DFT results

Ir₃Si₄ (Pnma, #62), lanthanum dissolved at low concentration; r2SCAN (remark: it replaces Si; with a chemical potential of -0.45 eV for the replaced atom); heat of solution from its element: 1.76 eV
BaB₂Se₄ (Cc, #9), potassium-on-barium substitution (K_Ba); r2SCAN+rVV10 with HSE06 band edges (remark: further charges may be stable); transition level above valence band (0/-1): 0.56 eV; transition level below conduction band (0/-1): 2.36 eV
LaRh3Si2 (Imma), (110) surface, ending in Si over Rh and, on the other side, ending in Rh over La; r2SCAN; mean surface energy: 1.91 J/m²; mean tensile surface stress averaged over directions: 1.7 N/m
strontium selenate (SrSeO₄) (P2₁/c, #14), fluorine-on-oxygen substitution (F_O), Wyckoff 4e, x = 0.33, y = 0.61, z = 0.02; HSE06 (remark: further charges may be stable); transition level above valence band (+1/-1): 2.92 eV; transition level below conduction band (+1/-1): 3.04 eV